formula  space group  case  method  remark  result  experimental value
Ba7Ga4As9  Pmmn  Si substituting for As (site 5 of 5), 1 in 18  GGA-PBEsol  -  length of lattice vector a 10.16 Å; b-axis length 16.94 Å; c lattice constant 6.670 Å; avg. dopant–NN distance (2 neighbors) 2.418 Å; atomic volume change ΔΩ/Ω0 -0.135 %  -
CrFeTe2  P-3m1  (10-10) surface, 10.4 Å film  GGA-PBE  -  DOS near EF (about ±0.2 eV) 0.916 states/eV per atom; spin polarization P close to the Fermi level -4.98 %; highest spin magnetic moment among all atomic sites 3.284 μ_B  -
Al2AsP  P3m1  (11-20) surface, 9.9 Å film  LDA  doubtful: it includes the strain energy of another functional's geometry  γ_surf 0.9 J m⁻²  -
tetragonal tungsten disilicide  I4/mmm  (100) surface plane, film 6.5 angstroms in thickness  WC  -  workfunction 5.0 eV  WSi2 (I4/mmm): work function = 4.62 eV